First-principles data

With r2SCAN, we obtain for a (001)-oriented Mg5Pd6Sn surface (P2/m, monoclinic) (13.2 Å thin film) a work function of 4.17 eV. Calculations on a (101)-oriented Hf3Zn2 surface (P4/mmm, tetragonal) (12.7 Å thin film) with r2SCAN yield a work function of 4.03 eV. Calculations on a (010)-oriented La3Pd2Sn4 surface (C2/m, monoclinic) (4.7 Å thin film) with r2SCAN yield a work function of 3.09 eV. Calculations on a (100)-oriented V8Au surface (I4/mmm, tetragonal) (4.4 Å thin film) with HSE06 yield a work function of 3.67 eV. With HSE06, we obtain for a (110)-oriented CsCl-type GdAl surface (5.1 Å thin film) a work function of 3.01 eV. With LDA, we obtain for a (110)-oriented B2 AlY surface (10.1 Å thin film) a work function of 3.49 eV. With HSE06, we obtain for a (10-10)-oriented Sc3Zn4Si2 surface (P-62m, hexagonal) (5.6 Å thin film) (remark: doubtful) a work function of 3.48 eV. Calculations on V_Na[0] in a sheet of NaTaOCl4 (supercell of 28 atoms) with r2SCAN yield a work function of 8.17 eV. Calculations on a (010)-oriented Sc6Se5S surface (C2/m, monoclinic) (17.1 Å thin film) with r²SCAN-L yield a work function of 2.99 eV. With BLYP, we obtain for the (110) surface of Mg5La4Y (P4/mmm) (11.0 Å film) a work function of 2.00 eV. Calculations on a (010)-oriented RhZn2Ga surface (P21/m, monoclinic) (4.1 Å thin film) with r2SCAN yield a work function of 4.32 eV. Calculations on a (10-10)-oriented ZrNi2Si surface (P63/mmc, hexagonal) (3.4 Å thin film) with BEEF-vdW yield a work function of 3.79 eV. With PBEsol, we obtain for the (10-10) surface of Sc2ZrO (P63/mmc) (8.2 Å film) a work function of 3.03 eV. With PBEsol, we obtain for the (110) surface of Cs2Pt3Te4 (Fmmm) (12.1 Å film) a work function of 3.93 eV. With r²SCAN+SOC, we obtain for a (10-10)-oriented Pd6Sb2P surface (P-62m, hexagonal) (6.0 Å thin film) (remark: doubtful: the k-mesh, or the interpolation on it, may be too coarse) a work function of 4.59 eV. With HSE06, we obtain for a (0001) thin film of MoPt3Pd3 (~9 Å thick, indexed on the ordered crystal's axes, outermost Pd replaced by Cu) a work function of 4.86 eV. With r²SCAN+SOC, we obtain for a (101)-oriented Zr5Mo surface (P4/mmm, tetragonal) (12.7 Å thin film) (remark: doubtful: the cells may differ in a second way, such as a distortion that only some of them made, so their differences needn't come from the stated change) a work function of 3.37 eV. Calculations on a (100)-oriented Ca2Pd2Bi surface (P4/mbm, tetragonal) (3.9 Å thin film) with r²SCAN+rVV10+SOC yield a work function of 2.89 eV. With HSE06, we obtain for a (11-20)-oriented TiNb3C2P2 surface (P3m1, trigonal) (4.9 Å thin film) a work function of 4.24 eV. Calculations on a (010)-oriented Mn2Al3Si2 surface (Cm, monoclinic) (6.0 Å thin film) with PBEsol yield a work function of 4.37 eV. With PBEsol, we obtain for a (110)-oriented ZrPd4Zn5 surface (P4/mmm, tetragonal) (4.3 Å thin film) a work function of 4.55 eV. Calculations on a (100) film of IrNi3B2 (about 11 Å thick ({111} on the underlying cubic axes), with Pd for the outermost Ir) with r2SCAN yield a work function of 4.58 eV. With PBEsol, we obtain for a (100)-oriented Fe2TlS2 surface (I4/mmm, tetragonal) (5.4 Å thin film) (remark: doubtful) a work function of 4.19 eV. Calculations on a (100)-oriented Zr2Zn3 surface (Fdd2, orthorhombic) (6.9 Å thin film) with HSE06 yield a work function of 3.64 eV.